We ran GGA-PBEsol on Cu$_{2}$CdSnO$_{4}$ [P$\bar{3}$m1] (+1% equibiaxial strain in (10$\bar{1}$0), other strain components zero) and found that its spin polarisation near the Fermi level is -36.65 %, its largest spin moment on one atom is 0.180 μB, its energy relative to the unstrained cell is 2.276 meV/atom and its mean in-plane stress, positive in tension is 2.763 GPa.

When YVSe$_{4}$ [P$\bar{6}$m2] (fixed BiVSe$_{4}$ cell) is calculated with LDA, the spin polarisation near the Fermi level is -9.85 % and the largest spin moment on one atom is 0.887 μB.

We ran RPBE on YRu$_{3}$SnSi [P$\bar{6}$m2] ((0001)-plane biaxial strain: +3.6%) and found that its spin polarisation near the Fermi level is -17.40 % and its largest spin moment on one atom is 0.174 μB.

When Li$_{4}$MnCo$_{3}$O$_{8}$ [R$\bar{3}$m] ((0001)-plane biaxial strain: -3%) is calculated with GGA-PBEsol (remark: doubtful: the average over energy may be far from the value at the Fermi level itself, and can even change the other way), the spin polarisation near the Fermi level is -70.21 %.

When VNbS$_{4}$ [P$\bar{6}$m2] is calculated with rVV10 (remark: doubtful), the spin polarisation near the Fermi level is -25.40 %.

We ran r²SCAN+rVV10 on CoSnF6 [Fm-3m] and found that its spin polarisation near the Fermi level is -100 % and its largest spin moment on one atom is 2.610 μB.

When Mn2FeCo [Immm] (+2.4% biaxial strain in the (001) plane, other dimensions held) is calculated with GGA-PBEsol, the spin polarisation near the Fermi level is 40.55 % and the mean in-plane stress, positive in tension is 11.23 GPa.

We ran GGA-PBE on tetragonal Ca2RuSnO6 [#123] (with the lattice vectors of Pb2RuSnO6) (remark: doubtful) and found that its spin polarisation near the Fermi level is -58.84 % and its largest spin moment on one atom is 1.427 μB.

When EuSn3 [Pm-3m] is calculated with GGA-PBEsol (remark: not the ground state), the spin polarisation near the Fermi level is 26.85 % and the largest spin moment on one atom is 6.689 μB.

We ran r²SCAN on VMn$_{2}$Al [P4$_{2}$/mmc] (remark: doubtful: the average over energy may be far from the value at the Fermi level itself, and can even change the other way) and found that its spin polarisation near the Fermi level is -2.62 %.

When BaCaMn$_{2}$Bi$_{4}$ [P4mm] ((100)-plane biaxial strain: -1%) is calculated with GGA-PBEsol (remark: not the ground state), the spin polarisation near the Fermi level is -13.44 %, the largest spin moment on one atom is 3.617 μB, the energy relative to the unstrained cell is 1.283 meV/atom and the mean in-plane stress, positive in tension is -0.667 GPa.

We ran rev-vdW-DF2 on MgFeO$_{3}$ [R$\bar{3}$] and found that its spin polarisation near the Fermi level is -100 % and its largest spin moment on one atom is 1.675 μB.

When Tl$_{2}$MnCoBr$_{6}$ [P$\bar{3}$m1] ((0001)-plane biaxial strain: +2.25%) is calculated with GGA-PBE (remark: doubtful), the spin polarisation near the Fermi level is -67.79 %.

We ran GGA-PBEsol on Bi$_{2}$RuFeO$_{6}$ [R3] ((0001)-plane biaxial strain: +3%) (remark: doubtful) and found that its spin polarisation near the Fermi level is 38.36 %.

Measurements on LaVO3 (phase not stated) find an ordered moment of 1.31 μB (for V, 4.2 K). When LaVO$_{3}$ [Pm$\bar{3}$m] is calculated with GGA-PBEsol (remark: doubtful), the spin polarisation near the Fermi level is 22.65 % and the largest spin moment on one atom is 0.383 μB.

When H$_{4}$FePtO$_{4}$ [P2/m] (fixed H$_{4}$FeNiO$_{4}$ cell) is calculated with rVV10, the spin polarisation near the Fermi level is -24.96 % and the largest spin moment on one atom is 3.365 μB.

When Li$_{4}$TaIr$_{3}$O$_{8}$ [R$\bar{3}$m] is calculated with GGA-PBEsol, the spin polarisation near the Fermi level is 43.96 %.

When BiFeO$_{3}$ [R3m] (at 2.5 GPa) is calculated with GGA-PBEsol, the spin polarisation near the Fermi level is -64.55 %.

When Mg4CuO5 [I4/m] is calculated with PBE+D3(BJ) (remark: doubtful), the spin polarisation near the Fermi level is -63.73 %.

When Mn3Co6In2Sb [P-3m1] is calculated with GGA-PBE (remark: doubtful: the average over energy may be far from the value at the Fermi level itself, and can even change the other way), the spin polarisation near the Fermi level is 33.98 %.

When BaNdV$_{2}$O$_{5}$ [P4/mmm] is calculated with GGA-PBEsol (remark: doubtful: the cells may be in different spin or electronic states, so their differences needn't come from the stated change), the spin polarisation near the Fermi level is 60.13 %.

We ran PW91 on SrYCoO$_{4}$ [Cmcm] (ordered, space group Amm2, 78% unlike pairs) (remark: doubtful) and found that its spin polarisation near the Fermi level is -54.07 % and its largest spin moment on one atom is 0.814 μB.

We ran GGA-PBEsol on Sr$_{3}$Co$_{2}$O$_{5}$Br$_{2}$ [I4/mmm] and found that its spin polarisation near the Fermi level is -65.34 %.

We ran GGA-PBEsol on Hf$_{2}$Ru$_{2}$VN$_{5}$ [I4/mmm] (fixed Hf$_{2}$Ti$_{2}$VN$_{5}$ cell) and found that its spin polarisation near the Fermi level is 25.18 % and its largest spin moment on one atom is 0.785 μB.

When Pd$_{3}$Co$_{2}$NiSi$_{3}$ [Pm] is calculated with LDA (remark: doubtful: the run may have ended in a false, metastable or unconverged electronic or spin state), the spin polarisation near the Fermi level is -3.90 % and the largest spin moment on one atom is 0.093 μB.

We ran GGA-PBE on Mn$_{3}$Ni [Pm$\bar{3}$m] (remark: not the ground state) and found that its spin polarisation near the Fermi level is 14.85 % and its largest spin moment on one atom is 0.388 μB.

When CaIrO$_{3}$ [Cmcm] is calculated with r²SCAN, the spin polarisation near the Fermi level is -64.62 %.

We ran GGA-PBE on magnetite (Fe3O4) [Fd-3m] (-0.8% biaxial strain in the (001) plane) (remark: doubtful: the average over energy may be far from the value at the Fermi level itself, and can even change the other way) and found that its spin polarisation near the Fermi level is -68.79 %.

When Fe$_{5}$Co$_{4}$Pd [P4/mmm] is calculated with GGA-PBE, the spin polarisation near the Fermi level is -58.17 % and the largest spin moment on one atom is 2.891 μB.

We ran GGA-PBEsol on Ba$_{2}$CeMoS$_{6}$ [P4/mmm] and found that its spin polarisation near the Fermi level is 31.97 % and its largest spin moment on one atom is 0.940 μB.

When Co$_{2}$InSb [P2$_{1}$] is calculated with GGA-PBEsol, the spin polarisation near the Fermi level is -49.42 % and the largest spin moment on one atom is 0.798 μB.

When Ba$_{2}$RuTaO$_{6}$ [Fm$\bar{3}$m] is calculated with TPSS (remark: doubtful), the spin polarisation near the Fermi level is -90.71 % and the largest spin moment on one atom is 0.750 μB.